Simulation summary

According to PBEsol, Sc₂TiAlN (P4/mmm) has a resistivity–mean free path product in the basal plane of 12.86 10⁻¹⁶ Ω m², a bulk resistivity × MFP, c direction of 13.90 10⁻¹⁶ Ω m², a Poisson's ratio ν_H in the Hill approximation of 0.211, a longitudinal sound speed in the polycrystalline material of 8.231 km/s, a transverse acoustic velocity v_T in polycrystalline form of 4.979 km/s and a Debye temperature Θ_D from the average sound velocity of 655.8 K.

According to r2SCAN, Zr₂MoAg (P4/mmm) has a resistivity–mean free path product in the basal plane of 10.72 10⁻¹⁶ Ω m² and a bulk resistivity × MFP, c direction of 10.34 10⁻¹⁶ Ω m².

According to PBEsol, ScIn₃ (I4/mmm) has a resistivity–mean free path product in the basal plane of 11.76 10⁻¹⁶ Ω m² and a bulk resistivity × MFP, c direction of 9.521 10⁻¹⁶ Ω m².

At the PBEsol level, ScSb₂ (I4/mcm) shows a resistivity–mean free path product in the basal plane of 17.42 10⁻¹⁶ Ω m², a bulk resistivity × MFP, c direction of 9.871 10⁻¹⁶ Ω m², a Poisson's ratio ν_H in the Hill approximation of 0.374, a longitudinal sound speed in the polycrystalline material of 3.837 km/s, a transverse acoustic velocity v_T in polycrystalline form of 1.723 km/s and a Debye temperature Θ_D from the average sound velocity of 200.8 K.

According to PBEsol, CaAuSi (P4/nmm) has a resistivity–mean free path product in the basal plane of 13.51 10⁻¹⁶ Ω m², a bulk resistivity × MFP, c direction of 27.94 10⁻¹⁶ Ω m², a Poisson's ratio ν_H in the Hill approximation of 0.291, a longitudinal sound speed in the polycrystalline material of 3.997 km/s, a transverse acoustic velocity v_T in polycrystalline form of 2.170 km/s and a Debye temperature Θ_D from the average sound velocity of 260.8 K.

According to PBEsol, SrRh2B2N (I4/mmm) has a resistivity–mean free path product in the basal plane of 11.08 10⁻¹⁶ Ω m², a bulk resistivity × MFP, c direction of 58.41 10⁻¹⁶ Ω m², a Poisson's ratio ν_H in the Hill approximation of 0.325, a longitudinal sound speed in the polycrystalline material of 6.293 km/s, a transverse acoustic velocity v_T in polycrystalline form of 3.203 km/s and a Debye temperature Θ_D from the average sound velocity of 462.6 K.

According to PBEsol, TiZn₂Sb (I-4m2) (same cell size and shape as ZrZn₂Sb) has a resistivity–mean free path product in the basal plane of 14.85 10⁻¹⁶ Ω m² and a bulk resistivity × MFP, c direction of 22.68 10⁻¹⁶ Ω m².

According to PBEsol, CaY₄ (I4/m) has a resistivity–mean free path product in the basal plane of 15.95 10⁻¹⁶ Ω m², a bulk resistivity × MFP, c direction of 9.994 10⁻¹⁶ Ω m², a Poisson's ratio ν_H in the Hill approximation of 0.265, a longitudinal sound speed in the polycrystalline material of 3.881 km/s, a transverse acoustic velocity v_T in polycrystalline form of 2.196 km/s and a Debye temperature Θ_D from the average sound velocity of 228.9 K.

At the r2SCAN level, TiCu₃ (P4/mmm) shows a resistivity–mean free path product in the basal plane of 6.438 10⁻¹⁶ Ω m² and a bulk resistivity × MFP, c direction of 10.37 10⁻¹⁶ Ω m².

At the r2SCAN level, Si₃C (R3m) (at a pressure of 10 GPa) (remark: doubtful: the k-mesh, or the interpolation on it, may be too coarse) shows a resistivity–mean free path product in the basal plane of 13.38 10⁻¹⁶ Ω m² and a bulk resistivity × MFP, c direction of 17.20 10⁻¹⁶ Ω m².

According to r2SCAN, Ag₂NiCu (P4/mmm) has a resistivity–mean free path product in the basal plane of 8.262 10⁻¹⁶ Ω m² and a bulk resistivity × MFP, c direction of 10.12 10⁻¹⁶ Ω m².

According to PBEsol, δ′-niobium(III) nitride (uniaxial strain ε = -1.6% along [0001]) has a resistivity–mean free path product in the basal plane of 22.10 10⁻¹⁶ Ω m², a bulk resistivity × MFP, c direction of 14.48 10⁻¹⁶ Ω m², a strain-induced change in total energy of 4.880 meV atom⁻¹ and a stress along the uniaxial loading direction (positive for tension) of -9.398 GPa.

At the PBEsol level, TaV₂ (I4/mmm) (same cell size and shape as ZrV₂) shows a resistivity–mean free path product in the basal plane of 4.845 10⁻¹⁶ Ω m² and a bulk resistivity × MFP, c direction of 9.683 10⁻¹⁶ Ω m².

According to BEEF-vdW, TaZnAl₂ (I4/mmm) has a resistivity–mean free path product in the basal plane of 14.99 10⁻¹⁶ Ω m² and a bulk resistivity × MFP, c direction of 16.28 10⁻¹⁶ Ω m².

According to PBEsol, BaAu2InSn (I-4m2) has a resistivity–mean free path product in the basal plane of 11.93 10⁻¹⁶ Ω m², a bulk resistivity × MFP, c direction of 30.08 10⁻¹⁶ Ω m², a Poisson's ratio ν_H in the Hill approximation of 0.347, a longitudinal sound speed in the polycrystalline material of 3.120 km/s, a transverse acoustic velocity v_T in polycrystalline form of 1.509 km/s and a Debye temperature Θ_D from the average sound velocity of 171.5 K.

According to PBEsol, osmium monoboride (OsB) (P-6m2) has a resistivity–mean free path product in the basal plane of 8.464 10⁻¹⁶ Ω m² and a bulk resistivity × MFP, c direction of 13.03 10⁻¹⁶ Ω m².